HISS gives a C dangling bond (backed by three Si, a C adatom on the hollow site) near the interface of SiO2 on the polar faces of 4H-SiC (model 4) (0.4 Å into the amorphous SiO2 from interface 1, the Si face, (0001), of 4H-SiC against SiO2) (remark: one site in one model; the same calculation in HSE06 missed its lab check) a (+1/0) charge transition level above the VBM of 4H-SiC of 0.30 eV and a (0/-1) charge transition level above the VBM of 4H-SiC of 2.54 eV.